Simulation summary

Crystal & System & Functional & Remark & Decadic logarithm of the Eyring–Polanyi rate per bond in s⁻¹ at 80 °C with etchant at 1 mol dm⁻³ \\
\hline
oxidative attack of aqueous HO$_2$⁻ on the Ge–Si bond of the GeH$_2$(SiH$_3$)–SiH$_3$ cluster model of SiGe & 6 additional explicit water molecules, 1 M etchant, stepwise oxidation & ωB97M-V/C-PCM//B3LYP-D4 & this method missed its lab check; the change with temperature is unreliable; ωB97M-V's barriers for Ge and SiGe are far above those from measured etch rates & 4.7 \\